According to HSE06 hybrid DFT, CaPt₂AlGa (P4/nmm, no. 129) (remark: doubtful: it includes the strain energy of another functional's geometry) has a formation energy per atom of -1.06 eV/atom.

According to PET-OMat-S (machine-learned potential), Fe₂CoNi₃ (P2/m, no. 10) has a lowest ω_opt(Γ) (< 0 if imaginary) of 116.7 cm-1.